We ran LDA on PbBeZn$_2$S$_4$ [P3m1, #156] and found that its computed smallest direct gap is 1.180 eV.